SevenNet-0 (machine-learned potential) run on TiCo2NiSi4 (Pm) finished: bulk modulus B0 = 156 GPa
DFT-PBEsol run on MgHg3Te4 (P-43m, no. 215) finished: bulk modulus B0 = 40 GPa
MACE-MPA-0 (machine-learned potential) run on CuRuAl12 (R-3, no. 148) finished: bulk modulus B0 = 103 GPa
MACE-MPA-0 (machine-learned potential) run on BiScOS2 (P4/nmm, no. 129) finished: bulk modulus B0 = 71 GPa
r²SCAN+D3(BJ) run on VMo3S7Se (P3m1, no. 156) finished: bulk modulus B0 = 57 GPa
DFT-HSE06 run on RuTi3Al4 (P4/mmm, no. 123), at the lattice parameters of RuCu3Al4 finished: bulk modulus B0 = 237 GPa
PET-MAD-S 1.6 (machine-learned potential) run on CsMg2Zn2As3 (Pmmm, no. 47) finished: bulk modulus B0 = 33 GPa
DFT-r2SCAN run on Hf3VRh4 (I4/mmm) (remark: doubtful) finished: bulk modulus B0 = 188 GPa
CHGNet 0.3.0 (machine-learned potential) run on Sc2Ti2O7 (Fd-3m, no. 227) finished: bulk modulus B0 = 179 GPa
DFT-PBEsol run on WFe2Pt (I-4m2, no. 119) finished: bulk modulus B0 = 270 GPa
PET-OMat-S (machine-learned potential) run on Ti4WC2N3 (R3m, no. 160) finished: bulk modulus B0 = 265 GPa
PET-OMat-S (machine-learned potential) run on TiW3Co8 (P3m1) finished: bulk modulus B0 = 217 GPa